DFT results

* 4H-silicon carbide, B interstitial, spin magnetic moments of 0 and 1 μB in charge states +3 and +2, respectively, metastable in charge state +3: r2SCAN (remark: this method missed its lab check) (3+/2+) defect level above the top of the valence band 0.35 eV, (3+/2+) defect level below the bottom of the conduction band 2.25 eV
* β-silicon nitride, B on the Si site paired with the H interstitial, spin magnetic moments of 0 and 1 μB in charge states 0 and -1, respectively, metastable in charge state 0: DD-r2SCAN (remark: one charge is never the lowest (negative U)) (0/-) defect level above the top of the valence band 5.24 eV, (0/-) defect level below the bottom of the conduction band 1.71 eV
* molybdenite (molybdenum disulfide) (P63/mmc), Sc on the Mo site: HSE06 (remark: less sure for a partly filled d or f shell; not checked against measurements) (-/2-) defect level above the top of the valence band 0.89 eV, (-/2-) defect level below the bottom of the conduction band 0.55 eV
* monoclinic ZrO2 (P21/c), Te on O's site, on the O site with 4 Zr neighbours at a mean 2.21 Å, net spin 1 μB at charge +5 and 0 μB at charge +4, in a metastable form at charge +4: HISS (remark: it has rearranged away from the named sites; one charge is never the lowest (negative U); an unsure charge correction; this method missed its lab check) (5+/4+) defect level above the top of the valence band 1.75 eV, (5+/4+) defect level below the bottom of the conduction band 4.38 eV